First-principles data

compound  symmetry  case  functional  E_form (E_F at midgap) [eV]
PdGeS3  C2/m  Ge-site Sb, growth conditions most conducive to defect formation  r2SCAN+rVV10 with HSE06 band edges  1.07